First-principles data

According to HSE06 on r²SCAN geometries, an O atom (bonded to 4 In at 2.09 to 2.42 Å) in non-crystalline In–Ga–Zn oxide with [In]:[Ga]:[Zn] = 3:2:1 (defect-free, quenched sample 4) (remark: such values missed their lab check; a learned potential made the glass) has a quadrupole coupling C_Q of ¹⁷O of 3.41 MHz. At the LAK on r²SCAN geometries level, an O atom (bonded to 1 In, 2 Ga and 1 Zn; 3.09 Å from the defect) at interstitial H (charge -1; as a hydroxyl; nearest metals Ga at 2.3 Å, In at 2.7 Å, Zn at 2.7 Å, In at 2.9 Å and In at 3.0 Å) in non-crystalline In–Ga–Zn oxide with [In]:[Ga]:[Zn] = 2:1:3 (remark: such values missed their lab check; a learned potential made the glass; the structure isn't a minimum in HSE06; it may ionize in a larger cell; metals trap two of the electrons, and in HSE06 such forms are almost never as stable as charge +1; the sign means little, as η is near 1) shows a quadrupole coupling C_Q of ¹⁷O of -2.36 MHz. According to HSE06 on r²SCAN geometries, an O atom (bonded to 3 In and 1 Ga at 1.91 to 2.23 Å) in amorphous indium-gallium oxide (3:1 In:Ga) (defect-free, quenched sample 5) (remark: such values missed their lab check; a learned potential made the glass) has a quadrupole coupling C_Q of ¹⁷O of -1.44 MHz. At the LAK on r²SCAN geometries level, an O atom (bonded to 1 Ga and 3 Zn; 2.89 Å from the defect) at an O vacancy with one H 2.3 Å away (charge -1; as H on metal; the missing O was bonded to 1 Ga and 3 Zn; the metals nearest to the vacant site are Zn at 1.3 Å, Ga at 1.5 Å, Zn at 2.0 Å, Zn at 2.4 Å and Zn at 3.5 Å) in amorphous gallium-zinc oxide (1:5 Ga:Zn) (remark: such values missed their lab check; a learned potential made the glass; metals trap two of the electrons, and in HSE06 such forms are almost never as stable as charge +1) shows a quadrupole coupling C_Q of ¹⁷O of -1.80 MHz.